## amorphous InGaZnO4, O atom (bonded to 2 Ga and 1 Zn; 2.70 Å from the defect) at an O vacancy holding two H (charge 0; as two H on metals; the missing O was bonded to 2 In and 1 Ga; nearest metals In at 2.0 Å, Ga at 2.0 Å, In at 2.9 Å, Ga at 3.6 Å and Ga at 3.9 Å)
r²SCAN results
remark: such values missed their lab check; a learned potential made the glass; includes a lasting rearrangement of the glass
¹⁷O quadrupole coupling C_Q (eQV_zz/h): 5.27 MHz
EFG asymmetry parameter η: 0.73

## amorphous InGaZnO_x (In/Ga/Zn molar ratio 2/1/2), O atom (bonded to 1 In, 2 Ga and 1 Zn at 1.86 to 2.24 Å), pristine, quenched model 2
HSE06 on r2SCAN geometries results
remark: such values missed their lab check; a learned potential made the glass
¹⁷O quadrupole coupling C_Q (eQV_zz/h): -3.53 MHz

## glassy In2O3, O atom (bonded to 4 In; 3.83 Å from the defect) at an O vacancy holding two H (charge +2; as one H on metal and a hydroxyl; the missing O was bonded to 4 In; nearest metals In at 2.1 Å, In at 2.5 Å, In at 2.8 Å, In at 2.9 Å and In at 3.5 Å)
r²SCAN results
remark: such values missed their lab check; a learned potential made the glass
¹⁷O quadrupole coupling C_Q (eQV_zz/h): -1.71 MHz
EFG asymmetry parameter η: 0.88

## amorphous InGaZnO_x (In/Ga/Zn molar ratio 2/1/1), O atom (bonded to 3 In at 2.01 to 2.12 Å), pristine, quenched model 1
HSE06 on r2SCAN geometries results
remark: such values missed their lab check; a learned potential made the glass
¹⁷O quadrupole coupling C_Q (eQV_zz/h): 5.32 MHz

## a-InZnO (In:Zn = 1:3), O atom (neighbours Zn at 2.05 Å (which has 4 O), Zn at 2.05 Å (4 O), Zn at 2.13 Å (3 O), In at 2.16 Å (5 O); 1.91 Å from the defect) at an O vacancy (charge 0; the missing O was bonded to 1 In and 3 Zn; nearest metals Zn at 1.4 Å, Zn at 1.8 Å, In at 2.0 Å, Zn at 2.5 Å and Zn at 3.1 Å)
LAK on r2SCAN geometries results
remark: such values missed their lab check; a learned potential made the glass; the structure isn't a minimum in HSE06
¹⁷O quadrupole coupling C_Q (eQV_zz/h): 2.67 MHz
EFG asymmetry parameter η: 0.43

## a-InZnO (In:Zn = 5:1), O atom (bonded to 4 In and 1 Zn; 3.47 Å from the defect) at an O vacancy holding one H (charge -1; as H on metal; the missing O was bonded to 3 In; nearest metals In at 1.9 Å, In at 2.0 Å, In at 2.4 Å, In at 2.7 Å and Zn at 4.0 Å)
r²SCAN results
remark: such values missed their lab check; a learned potential made the glass; the structure isn't a minimum in HSE06; it may ionize in a larger cell; metals trap two of the electrons, and in HSE06 such forms are almost never as stable as charge +1; the sign means little, as η is near 1
¹⁷O quadrupole coupling C_Q (eQV_zz/h): 1.42 MHz
EFG asymmetry parameter η: 0.92

## amorphous InGaZnO_x (In/Ga/Zn molar ratio 1/2/1), O atom (neighbours Ga at 1.89 Å (which has 4 O), Zn at 2.06 Å (4 O), In at 2.11 Å (5 O), In at 2.54 Å (6 O); 3.25 Å from the defect) at interstitial H (charge -1; as H on metal; nearest metals Zn at 1.5 Å, Ga at 2.1 Å, In at 3.3 Å, Zn at 3.4 Å and Ga at 3.5 Å)
LAK on r2SCAN geometries results
remark: such values missed their lab check; a learned potential made the glass; usually not the lowest form at this charge; includes a lasting rearrangement of the glass
¹⁷O quadrupole coupling C_Q (eQV_zz/h): 3.05 MHz
EFG asymmetry parameter η: 0.56